[transition-state theory on optB88-vdW//r2SCAN+rVV10] Cu(111) (clean surface), reaction Ru(PhEt)(Et-chd) → Ru(Et-chd)* + PhEt* (Ru(PhEt)(Et-chd) = (1-ethyl-1,4-cyclohexadiene)(ethylbenzene)ruthenium) at a full inhibitor layer of butanethiol (bound by BuSH → C4H9S* + ½ H2; 6.1 per nm²), 1.48 nm² supercell, gas pressure 10 Pa (remark: not checked against measurements; a surface atom is drawn up, over an unknown barrier; from a constrained structure, not a true saddle; its electronic state is in doubt; the final products' energy is unknown; the top may be a constrained point on the way into the layer; with estimated vibrations): log10 of the net rate per site in s⁻¹, ignoring competing reactions (150 °C) = -31.7, log10 of the net rate per site in s⁻¹, ignoring competing reactions (250 °C) = -25.5, log10 of the net rate per site in s⁻¹, ignoring competing reactions (350 °C) = -21.3
[HSE06-D3(BJ)//r2SCAN+rVV10] α-cristobalite SiO2(101) with 4.9 Si-H per nm², reaction Si-H* + Hf(MeCp)2Me(OMe) → Si-Hf(MeCp)2(OMe)* + CH4 (Hf(MeCp)2Me(OMe) = methoxo(methyl)bis(methylcyclopentadienyl)hafnium), 1.63 nm² cell (remark: not checked against measurements): reaction energy (from the separated reactants to the adsorbed products) = -1.26 eV, reaction energy (from the separated reactants to the separated products) = -1.07 eV, desorption energy of the gaseous product = 0.19 eV
[transition-state theory on optB88-vdW//r2SCAN+rVV10 (no better than guessing on published processes)] wurtzite CoO(0001) (5.7 bridging OH/nm²) as oxidised cobalt, relative to amorphous SiO₂ (4.1 OH/nm²), initial uptake of dicarbonyl(cyclopentadienyl)(ethyl)ruthenium with no inhibitor, partial pressure of the precursor: 10 Pa (remark: r2SCAN+rVV10 missed its lab check on sticking probabilities; first steps on ideal surfaces, not a film's selectivity; one patch of a glass that a learned potential made; the slab has a lower form; this approach missed its lab check on selectivity; this method nearly closes the oxide's gap; uptake on SiO2 is rough): log10 of the uptake rate on oxidised Co over that on SiO2 (150 °C) = -5.7, log10 of the uptake rate on oxidised Co over that on SiO2 (250 °C) = -4.8, log10 of the uptake rate on oxidised Co over that on SiO2 (350 °C) = -4.1
[r2SCAN+rVV10] Co(0001) (clean surface), reaction HfCp2Cl2 → Hf(C5H5)2Cl* + Cl* (HfCp2Cl2 = dichlorobis(cyclopentadienyl)hafnium), 0.84 nm² supercell (remark: crowded by its periodic images): Hf-Cl distance at the transition state (a bond that the reaction breaks) = 3.00 Å, lower bound on the transition state's imaginary frequency = 76 cm-1
[transition-state theory on rev-vdW-DF2//r2SCAN+rVV10] a-Al₂O₃ with a surface OH coverage of 7.2 per nm², MoCl5 adsorbed on a full inhibitor layer of trimethoxy(phenyl)silane (bound by SiPh(OMe)3 + H* → SiC8H11O2* + CH4O; 1.8 per nm²), less one molecule per cell,, 1.11 nm² supercell, gas pressure 10 Pa (remark: not checked against measurements; one patch of a glass that a learned potential made; the slab has a lower form; with estimated vibrations): log10 of the equilibrium fractional coverage by the intact molecule, ignoring reactions (400 °C) = -3.4
[optB88-vdW//r2SCAN+rVV10] W(110) (clean surface), reaction [C6H6N]* + Si(OH)(OtBu)3 → OH* + [C6H6N]Si(OtBu)3* (Si(OH)(OtBu)3 = tris(tert-butoxy)(hydroxy)silane) at a full inhibitor layer of aniline (bound by aniline → C6H6N* + ½ H2; 2.7 per nm²), less one molecule per cell,, 1.48 nm² supercell (remark: not checked against measurements): reaction energy (from the separated reactants to the adsorbed products) = -0.84 eV
[transition-state theory on HSE06-D3(BJ)//r2SCAN+rVV10] a-HfO₂ with a surface OH coverage of 6.7 per nm², reaction O-H* + Hf(NMe2)4 → O-Hf(NMe2)3* + HNMe2 (Hf(NMe2)4 = tetrakis(dimethylamido)hafnium) at a full inhibitor layer of phenylphosphonic acid (bound by PhPO3H2 + OH* → PC6H5O3* + H* + H2O; 3.3 per nm²), less one molecule per cell,, 1.19 nm² supercell, gas pressure 10 Pa (remark: not checked against measurements; one patch of a glass that a learned potential made; with estimated vibrations): log10 of the net rate per site in s⁻¹, ignoring competing reactions (150 °C) = -0.5, log10 of the net rate per site in s⁻¹, ignoring competing reactions (250 °C) = -1.5, log10 of the net rate per site in s⁻¹, ignoring competing reactions (350 °C) = -2.1
[optB88-vdW//r2SCAN+rVV10] Rh(111) (clean surface), reaction RuO4 → RuO3* + O*, 0.99 nm² supercell (remark: r2SCAN+rVV10 missed its lab check on barriers; a higher saddle may lie on the way; a lower path may exist; its electronic state is in doubt; r2SCAN+rVV10's magnetism here may be an artefact): transition-state energy (relative to the separated reactants) = -2.77 eV
[RPBE//r2SCAN+rVV10] clean (100)-oriented TiN surface, reaction NiCp2 → C10H9Ni* + H* (by C-H scission, with the H going to the surface's N; NiCp2 = bis(cyclopentadienyl)nickel), 1.16 nm² supercell (remark: r2SCAN+rVV10 missed its lab check on barriers; a higher saddle may lie on the way; a lower path may exist; the adsorbed molecule has a nearly broken bond): activation barrier (from the adsorbed state) = 1.42 eV
[transition-state theory on r2SCAN+rVV10] clean Ge(100)-p(2×2) with buckled dimers, reaction Si3H8 → Si2H5* + SiH3*, 1.28 nm² supercell, gas pressure 10 Pa (remark: this method missed its lab check on sticking probabilities; a lower path may exist; with estimated vibrations): log10 of the net rate per site in s⁻¹, ignoring competing reactions (150 °C) = -2.1, log10 of the net rate per site in s⁻¹, ignoring competing reactions (250 °C) = -1.9, log10 of the net rate per site in s⁻¹, ignoring competing reactions (350 °C) = -1.7, log10 of the net rate per site in s⁻¹, ignoring competing reactions (450 °C) = -1.6
[optB88-vdW//r2SCAN+rVV10] Mo(110) (clean surface), reaction C2H5* → C2H4 + H* at a full inhibitor layer of iodoethane (bound by EtI → C2H5* + I*; 2.6 per nm²), 1.54 nm² supercell (remark: r2SCAN+rVV10 missed its lab check on layers' densities and losses): activation barrier = 0.33 eV, reaction energy (to the adsorbed products) = 0.03 eV, reaction energy (to the separated products) = 1.03 eV, desorption energy of the gaseous product = 1.00 eV
[rev-vdW-DF2//r2SCAN+rVV10] bare Ru(0001), reaction HfCp(NMe2)3 → C11H22HfN3* + H* (by C-H scission; HfCp(NMe2)3 = (cyclopentadienyl)tris(dimethylamido)hafnium) at a full inhibitor layer of benzenethiol (bound by PhSH → C6H5S* + ½ H2; 1.9 per nm²), less one molecule per cell,, 1.57 nm² cell (remark: not checked against measurements; the inhibitors move aside, over an unknown barrier): reaction energy (from the separated reactants to the adsorbed products) = -1.80 eV